Simulation summary

According to r2SCAN+rVV10 with HSE06 band edges, a SrNb₄O₆(001)/SiSe₂(010) Schottky contact (remark: this method failed a lab check: a barrier's change between two metals on one substrate) has an electron barrier of 0.285 eV and a hole barrier of 2.37 eV.
At the r2SCAN+rVV10 level, R-3m RbSmSe2(10-11) on Pna21 ZnGeN2(100) shows a work of separation of 0.743 J/m², a shortest distance across of 2.24 Å and an interface dipole of -1.11 eV.
According to r2SCAN+rVV10 with HSE06 band edges, Pnma SrHfO3(101) on Fd-3m Ge(100), fit 3 has a valence offset (film less substrate) of -3.99 eV and a conduction offset (film less substrate) of 1.09 eV. In the lab, the interface of SrHfO3 with Ge shows a valence band offset of 3.27 eV (Ge's edge is the higher).
At the DFT-r2SCAN level, Ba8 O24 Sb4 Zr3 [Pm3̄m] shows a bulk modulus of 138 GPa.
At the r2SCAN with HSE06 band edges level, the GaAs(001)/ErSb interface (remark: this method failed a lab check: a barrier's change between two contacts on one III–V crystal; this method failed a lab check: a barrier's change between two nitrides or other such compounds on Si or Ge; 4f levels left out) shows an electron barrier of 0.228 eV and a hole barrier of 0.997 eV.
According to r2SCAN+rVV10, monoclinic BiVO₄(110) deposited on MnF₂(100) has a work of separation of 0.683 J/m², a shortest distance across of 2.03 Å and an interface dipole of -1.01 eV.
According to r2SCAN+rVV10, NaCl-type scandium bismuthide has a density of 7.88 g/cm³, an energy above competing phases of 6 meV/atom, a cohesive energy of 4.24 eV/atom and a states at Fermi level of 0.16 per eV per atom.
At the r2SCAN+rVV10 level, LaPd₃(100) deposited on Rb₂S₅(001) shows a shortest distance across of 2.29 Å and an interface dipole of -0.485 eV.
At the r2SCAN+rVV10 level, NbRuSb(110) deposited on MnS(100) shows a work of separation of 1.40 J/m², a shortest distance across of 2.52 Å and an interface dipole of 0.306 eV.
According to r2SCAN+rVV10, δ-NbN(100) deposited on Cu₂MgSiSe₄(010) (remark: this method failed a lab check: work of separation) has a work of separation of 0.843 J/m².
At the r2SCAN+rVV10 level, Sb(0001) deposited on LiNbO₂(0001) (remark: this method failed a lab check: work of separation) shows a work of separation of 0.595 J/m².
At the r2SCAN+rVV10 level, Ni₃Si(110) deposited on Cu(110), coincidence cell 3 shows a work of separation of 4.84 J/m², a shortest distance across of 2.43 Å and a contact potential of -0.369 eV.
At the r2SCAN+rVV10 with HSE06 band edges level, a TlCl(100)/Cu₂ZnSnS₄(001) heterostructure, coincidence cell 2 shows a valence offset (film less substrate) of -0.792 eV and a conduction offset (film less substrate) of 0.144 eV.
At the DFT-r2SCAN level, the Ga₂AsSb(001)/CoSi₂ interface shows an interface energy of 1.74 J/m².
According to r2SCAN+rVV10, c-BN(110) deposited on Ho₂O₃(110) has a work of separation of 1.93 J/m², a shortest distance across of 1.47 Å and an interface dipole of 3.05 eV.
At the r2SCAN+rVV10 level, As3 In4 Sb1 [P4̄3m] shows a computed band gap of 0.00 eV.
At the r2SCAN+rVV10 with HSE06 band edges level, Fm-3m Au(100) on I4/mmm Ba2PbO4(001) (remark: this method failed a lab check: a barrier's change between two metals on one substrate) shows an electron barrier of 0.215 eV and a hole barrier of 2.19 eV.
According to r2SCAN+rVV10 with HSE06 band edges, a WSi₂(001)/NaF(100) Schottky contact (remark: this method failed a lab check: a barrier's change between two metals on one substrate) has an electron barrier of 3.60 eV and a hole barrier of 5.23 eV.
According to r2SCAN with hybrid band edges, the amorphous Al₀.₈Tb₀.₂O₀.₉₁N₀.₃₉/4H-SiC interface (remark: a learned potential made the glass; this method failed a lab check: barrier for electrons; 4f levels left out) has an electron barrier of 0.691 eV.
At the r2SCAN+rVV10 level, NiSi₂(110) deposited on HgPo(110) shows a shortest distance across of 2.67 Å.
According to r2SCAN+rVV10, Ag(111) deposited on Mg₂V₂O₇(010) (remark: this method failed a lab check: work of separation) has a work of separation of 0.530 J/m².
According to r2SCAN+rVV10, Imm2 Cu2SnTe3(010) on R3m GeTe(11-20) has a shortest distance across of 2.59 Å and an interface dipole of -0.215 eV.
At the r2SCAN+rVV10 with HSE06 band edges level, a CuAl₂(101)/6H SiC(101̄0) Schottky contact (remark: this method failed a lab check: a barrier's change between two metals on one substrate) shows an electron barrier of 1.63 eV and a hole barrier of 1.29 eV.
At the r2SCAN+rVV10 level, NiAl(110) on HfO2(−111) (baddeleyite structure) shows a spacing of 1.63 Å.
According to DFT-r2SCAN, Zr5MoZn4 [P4/mmm] has a computed band gap of 0.00 eV.
According to r2SCAN+rVV10, Fm-3m Pt(111) on C2/m NiPS3(001) has a shortest distance across of 2.26 Å and an interface dipole of 0.379 eV.
At the r2SCAN+rVV10 level, Li(100) deposited on Pt₂Ge(101̄1) shows a work of separation of 2.81 J/m², a shortest distance across of 2.44 Å and a contact potential of -2.04 eV.
According to r2SCAN+rVV10 with HSE06 band edges, a Sr₂Ta₂O₇(010)/MnF₂(100) heterostructure has a valence offset (film less substrate) of -1.82 eV and a conduction offset (film less substrate) of -2.28 eV.
At the r2SCAN+rVV10 level, AgCuS(110) deposited on BiOBr(001), coincidence cell 2 shows a work of separation of 0.454 J/m², a shortest distance across of 2.70 Å and an interface dipole of -0.790 eV.
According to HSE06 + SOC, Si0.0625Ge0.9375/Al0.5Ga0.5As0.5P0.4375Sb0.0625 on Ge(110) (remark: this method failed a lab check: barrier for electrons) has an electron barrier from the first layer into the second of 0.214 eV.
At the r2SCAN+rVV10 with HSE06 band edges level, a monoclinic HfO₂(111̄)/CdTe(100) heterostructure shows a valence offset (film less substrate) of -3.21 eV and a conduction offset (film less substrate) of 1.17 eV.
According to DFT-r2SCAN, a (011̄2)-oriented surface of gallium niobium fluoride GaNbF₆ [R3̄] has an ionization energy of 7.48 eV.